Computed values

methylated amorphous SiO2 with 2.8 × 10¹⁴ Si-CH3/cm² and 1.4 × 10¹⁴ OH/cm² (SiOCH model), reaction O-H* + Ta(NMe2)5 → O-Ta(NMe2)4* + HNMe2 (Ta(NMe2)5 = pentakis(dimethylamido)tantalum) at a full inhibitor layer of acetic acid (bound by AcOH + OH* → C2H3O2* + H2O; 0.7 per nm²), cell footprint 1.45 nm², gas pressure set to 10 Pa
functional: transition-state theory on HSE06-D3(BJ)//r2SCAN+rVV10
remark: not checked against measurements; one patch of a glass that a learned potential made; the slab may have a lower form; with estimated vibrations
Arrhenius activation energy of the reaction from the adsorbed state (250 °C): 0.89 eV
log10 of the rate constant of the reaction from the adsorbed state in s⁻¹ (250 °C): 5.3
log10 of the reverse rate constant in s⁻¹ (250 °C): 4.0
log10 of the reaction probability per collision (250 °C): -8.0